Q: What does DFT (r2SCAN) give for C trapped at a vacancy of Ni in NiSi2 (space group Fm-3m) (C next to 4 Si)?
A: The ħω_min of the three C normal modes (frozen host) is 70 meV, the second-lowest of the three local vibrational mode energies of C (host atoms fixed) is 70 meV and the ħω_max of the three C modes (fixed host) is 90 meV.

Task: estimate the r²SCAN+rVV10 result for the band of the antisymmetric C-H stretch of CH3 bonded to N (the higher in wavenumber of 2 such; one mode per cell) at the reacting site after the step O-HfCl3* + MeNH2 → O-HfCl2(NHMe)* + HCl (earlier: HfCl4 binds at O-H and loses Cl as HCl) on (101) surface of α-cristobalite SiO2 with 4.9 Q³ silanols/nm² (1.6 nm² cell) (remark: not checked against measurements; the product may have lower forms).
Answer: absolute IR intensity A per cell (E-field perpendicular to the surface) 14 km/mol

Task: estimate the PBE0-D3(BJ)/SMD//B3LYP-D4 result for the aqueous cleavage of the Si-C bond of SiF3-C2H5 (a cluster model of a low-k film, as made or after a plasma) by HF (3 further explicit waters, etchant at 1 mol/L, associative path) (remark: this method missed its lab check; the change with temperature is unreliable).
Answer: lg(k/s⁻¹) per bond from Eyring theory at 80 °C and c(etchant) = 1 mol/L -8.4

Task: estimate the PBE0-D3(BJ) on r²SCAN+rVV10 geometries result for the reaction Ge-S + HBr → Ge-Br + H-S of one molecule with one Ge-S bond in amorphous GeS2 (lowest found in a search over such bonds) (remark: the same calculation in r2SCAN+rVV10 missed its lab check on reaction energies; a learned potential made the glass; the attacked bond doesn't fully break).
Answer: reaction energy relative to the gas-phase molecule and the pristine glass (negative = exothermic) -1.17 eV

Task: estimate the HSE06 on r²SCAN geometries result for an O atom (bonded to 1 In, 1 Ga and 2 Zn at 1.94 to 2.27 Å) in amorphous In-Ga-Zn oxide (In:Ga:Zn = 2:3:1) (defect-free, quenched sample 6) (remark: such values missed their lab check; a learned potential made the glass; the sign means little, as η is near 1).
Answer: ¹⁷O C_Q 1.80 MHz

Task: estimate the ωB97M-V/SMD//B3LYP-D4 result for the hydrolytic transition state of the Cd-Se bond of cluster Cd(OH)(H2O)2-SeH (CdSe model) in water (3 further explicit waters, in pure water, hydrolysis; at this point: Cd-Se breaks).
Answer: Wiberg bond index (WBI) for the Cd-Se bond to the departing group 0.04, IAO-derived charge of the cadmium center 1.56 e and IAO charge on the leaving Se -0.85 e

Q: What does hybrid DFT (HSE06) give for a B substitutional on C neighboring H in an interstitial position in 4H-SiC (space group P63mc, no. 186) (on the quasi-cubic site of C, net spin 1 μB at charge -1 and 0 μB at charge -2) (remark: one charge is never the lowest (negative U); the pair isn't bound at some charges)?
A: The mass-weighted structural difference ΔQ = (Σ m_i ΔR_i²)^½ between charge states -1 and -2 is 1.73 amu^½ Å and the largest atomic displacement between the -1 and -2 charge states is 0.89 Å.

Task: estimate the PBE0-D3(BJ)//ωB97X-D3(BJ) result for the reactant complex of the gas-phase protolysis Sc(Me-amd)Cp2 + CH3OH → Sc(CH3O)Cp2 + HMe-amd (singlet; HMe-amd: N,N'-dimethylacetamidine, Me-amd: N,N'-dimethylacetamidinate) (remark: not checked against measurements).
Answer: H − H(separated reactants) at 298 K -25.4 kJ/mol

Task: estimate the r²SCAN+rVV10 result for the reaction Sn-O + NH3 → Sn-NH2 + H-O of one molecule with one Sn-O bond in ZnSnO3 glass (at one 2.04 Å bond picked as typical, with the attacked Sn bonded to 6 O, and the leaving O to 2 Sn and 1 Zn at angles of 127° and 128° to the bond) (remark: not checked against measurements; a learned potential made the glass; other bonds change too; the search is unsure in glasses with a metal; includes a lasting rearrangement of the glass).
Answer: pre-reaction complex (PRC) formation energy from the free gas molecule and the empty glass host 1.15 eV

Q: What does r²SCAN on HSE06 geometries give for Nb on Hf's site next to a vacancy of O in monoclinic HfO2 (space group P21/c) (charge -1, spin 1, on the O site with 4 Hf at a mean 2.20 Å, about C1 symmetry, nucleus: O with 2 Hf at 2.00 to 2.07 Å and 1 Nb at 2.14 Å, 2.14 Å from the atom with the most spin)?
A: The nuclear quadrupole coupling constant of ¹⁷O is -1.26 MHz and the spin-up minus spin-down electron count in the atom's Voronoi cell is 0.076 electrons.

Q: What does hybrid DFT (HSE06) give for an Al substitutional on Sn neighboring a N substitutional on O in rutile SnO2 (space group P42/mnm, no. 136) (charge -1, spin 1/2, about C2v symmetry)?
A: The net spin magnetization summed over all Al sites is -0.01 electrons, the net spin magnetization summed over all N sites is 0.94 electrons, the net spin magnetization summed over all O sites is 0.08 electrons and the net spin magnetization summed over all Sn sites is -0.01 electrons.

Q: What does RPBE on rescaled rev-vdW-DF2 geometries give for Al/Co-terminated CoAl(110) with one outermost Al atom replaced by Pd (remark: the same calculation in rev-vdW-DF2 missed its lab check on pure metals)?
A: The ΔE_sub (Pd from Pd(s), Al to Al(s)) is 1.32 eV and the segregation energy relative to the equivalent site 4.1 Å below the surface (negative if this site is favored) is -0.71 eV.

Q: What does transition-state theory on r²SCAN+rVV10 with PBEsol's prefactor give for an isolated Ru adatom at the B-type step (triangular microfacet) on Pd(111) (remark: this method missed its lab check on barriers; the adatom is metastable, as it's lower once it enters or rearranges the surface; the slab's magnetism may be an artefact; the prefactor is assumed, and may be tenfold off; only a scale, as the barrier is under 3 kT)?
A: The single-path rate of adatom descent at the step via atomic exchange at 25 °C is 1.9e+12 s⁻¹, the single-path rate of adatom descent at the step via atomic exchange at 100 °C is 2e+12 s⁻¹, the single-path rate of adatom descent at the step via atomic exchange at 250 °C is 2.1e+12 s⁻¹ and the single-path rate of adatom descent at the step via atomic exchange at 400 °C is 2.2e+12 s⁻¹.

Task: estimate the harmonic transition-state theory on optB88-vdW//rev-vdW-DF2 result for the Zr(C2H5)Br3* → ZrBr3* + C2H5* step on Al-terminated D0₂₃ ZrAl3(110) (remark: the same calculation in rev-vdW-DF2 missed its lab check on barriers).
Answer: log10 of the forward rate constant in s⁻¹ at 200 °C 8.1, log10 of the forward rate constant in s⁻¹ at 300 °C 9.1, log10 of the forward rate constant in s⁻¹ at 400 °C 9.8 and base-10 logarithm of the per-site reverse rate constant in s⁻¹ at 300 °C and unit coverages 10.7

Task: estimate the DFT (PBEsol) result for diffusion of the interstitial B along the (114)[1-10] symmetric tilt grain boundary in C11b MoSi2 (remark: not checked against measurements; a path might leave an antisite behind).
Answer: migration barrier along [1-10] 1.63 eV, excess migration barrier over bulk for the easiest direction -0.32 eV and migration barrier in the easiest direction minus the bulk's, plus the segregation energy -1.79 eV

Q: What does r²SCAN+rVV10 on rescaled r²SCAN geometries give for He bound to the Si vacancy in RuSi (space group Pm-3m, no. 221) (remark: not checked against measurements)?
A: The common logarithm of the vacancy content per matrix atom that puts half of the He in He–vacancy complexes at 100 °C is -62.1, the common logarithm of the vacancy content per matrix atom that puts half of the He in He–vacancy complexes at 400 °C is -34.3 and the common logarithm of the vacancy content per matrix atom that puts half of the He in He–vacancy complexes at 800 °C is -21.4.